Computed values

Within DFT-r2SCAN, an In atom (bonded to 6 O; to 5 O without the defect; 2.67 Å from the defect) at interstitial H (charge -1; as a hydroxyl; nearest metals Ga at 2.4 Å, Zn at 2.6 Å, Ga at 2.6 Å, In at 2.7 Å and In at 2.9 Å) in amorphous InGaZnO4 (cooled at 3 K/ps) (remark: such values missed their lab check, which had only other elements; a learned potential made the glass; metals trap two of the electrons, and in HSE06 such forms are almost never as stable as charge +1; includes a lasting rearrangement of the glass) is found to have a quadrupole coupling constant C_Q of ¹¹⁵In of -159 MHz and a η (EFG) of 0.83.

Within RPBE//r2SCAN+rVV10, the reaction Si2H6(g) → SiH3* + SiH3* (dissociative adsorption) at two neighbouring rebonded atoms at a step's foot (bare Ge and bare Ge) on otherwise H-terminated Si(001)-(2×1) with rebonded SB steps (surface cell area 4.73 nm²) (remark: not checked against measurements) is found to have an adsorption energy prior to reaction, negative for binding of 0.08 eV and an overall reaction energy, from the separated reactants to the product of -1.62 eV.

Within r2SCAN+rVV10, the reaction Al-O + H2O → Al-OH + H-O of one molecule with one Al-O bond in amorphous phase of MgAl₂O₄ (at one 1.91 Å bond picked as typical, with the attacked Al bonded to 6 O, and the leaving O to 3 Al and 1 Mg at angles of 91°, 95° and 166° to the bond, before the molecule comes) (remark: a learned potential made the glass) is found to have a Bader charge on the attacked Al atom of 2.51 e and a Bader effective charge of the departing O atom of -1.68 e.

One impact of a neutral 5 eV H atom on rearranged form of amorphous SiO2 with F (incident along the normal, on a line that passes 0.56 Å from F 1.4 Å below the top and 0.92 Å from Si 2.3 Å below the top, slab at 0 K, at the moment of the greatest force on the projectile) was studied in PBEsol on r2SCAN geometries (remark: not checked against measurements; one trajectory, not a mean; a learned potential made the glass), where its potential energy relative to the slab at rest and the projectile at infinity equals 3.32 eV.